## the aqueous cleavage of the Si-N bond of SiF3-NHSiH3 (a cluster model of silicon nitride) by H3PO4, 4 further explicit waters, etchant at 1 mol/L, an alternative to the lowest path found, associative path
PBE0-D3(BJ)/SMD//B3LYP-D4 results
remark: this method missed its lab check; rough, as a constrained structure stands in for a saddle; ωB97M-V's Si-N barriers are far below those from measured etch rates
Gibbs free energy barrier at 25 °C (largest rise from the reactants or any preceding minimum): 49.1 kJ/mol